- KLi2LaBi2 (P-3m1): DFT-r2SCAN (remark: without LO-TO splitting) ω_max(Γ) 343 cm⁻¹
- Ba6Re2N6O (R-3), +1.6% biaxial strain in the (0001) plane, other dimensions held: DFT-HSE06 net spin moment 0.00 μB per atom
- NbKO3 (No. 99), (110)-plane biaxial strain: +2%: DFT-HSE06 strain along the (110) plane normal -1.139 %
- CuNpPO (No. 129): BLYP+U DOS within ~0.2 eV of EF 0.774 states/eV per atom, spin polarization near EF 76.35 %, highest spin magnetic moment among all atomic sites 3.531 μ_B
- Pb5Si3Ge2 (Cm): rMS-RPBEl DOS within ~0.2 eV of EF 0.267 states/eV per atom
- InScY2Na4S8 (No. 12), in the unit cell of Na4Y2ScInSe8: DFT-r2SCAN mean NN distance 2.808 angstrom, average of the 6 shortest interatomic distances from the S site 2.917 angstrom
- Al5MoTi6 (No. 65): r2SCAN+rVV10+SOC average volume per atom 15.8 Å^3/atom
- BiTi (No. 198), in the unit cell of ZrBi: DFT-HSE06 calculated band gap 0.00 eV
- MoPdO4 (No. 13): DFT-PBEsol DOS within ~0.4 eV of EF 0.462 states/eV per atom
- IrRu5MoW (No. 1): DFT-HSE06 (remark: doubtful: it includes the strain energy of another functional's geometry) energy per atom referenced to the Amm2 atomic arrangement 0.490 meV per atom
- Y4CdAuZn2 (Pmm2): vdW-DF-C09 formation energy from the elements -0.51 eV per atom
- Mo2V3Nb2 (No. 166): MACE-MPA-0 (machine-learned potential) bulk modulus B0 222 GPa
- Ru3MnTi2 (No. 123), in the unit cell of V2MnRu3: WC DOS within ~0.2 eV of EF 0.747 states/eV per atom, spin polarization near EF 66.19 %, highest spin magnetic moment among all atomic sites 2.820 μ_B
- Ag3GeS4 (Pmn21), +2% uniaxial strain along [001]: DFT-r2SCAN average volume per atom 22.3 Å^3/atom
- Sn4Cd4PNAs6 (No. 1): SevenNet-0+D3(BJ) (machine-learned potential) bulk modulus B0 54 GPa
- C2H6Cl2SO (No. 4): DD-r2SCANH calculated minimum direct energy gap 5.197 eV
- Ta2AlYO8 (No. 3): DFT-PBEsol onset of the high-absorption region (α ≥ 10/μm) 4.342 eV, R at 589 nm 15.89 %, RI at 589 nm 2.326, optical constant k at λ = 589 nm 0.000, RI at 193 nm 1.940, optical constant k at λ = 193 nm 1.156
- MoRu (Pm-3m): AM05+SOC DOS within ~0.2 eV of EF 2.217 states/eV per atom, highest spin magnetic moment among all atomic sites 0.116 μ_B, maximum magnitude of the site-projected orbital moment 0.003 μ_B
- Sc5GaTe4 (I4/m), at 2 GPa: DFT-HSE06 DOS within ~0.2 eV of EF 0.343 states/eV per atom
- SnGe2C4Si (No. 40): GFN1-xTB (tight binding) energy per atom referenced to the I-4 atomic arrangement 6.368 meV per atom
- Ni3Pt3Fe (No. 160): DFT-r2SCAN (remark: doubtful: it includes the strain energy of another functional's geometry) formation energy from the elements -0.05 eV per atom
- MnCdSe2 (No. 8), (001)-plane biaxial strain: -1.6%: DFT-r2SCAN average volume per atom 26.6 Å^3/atom
- wurtzite CdS: RPA@r2SCAN (remark: doubtful: it includes the strain energy of another functional's geometry) formation energy from the elements -0.86 eV per atom [experimental value: formation enthalpy = -144 kJ/mol (298 K)]
- PtNiMo2 (No. 25), under 4 GPa pressure: SevenNet-0 (machine-learned potential) average volume per atom 14.3 Å^3/atom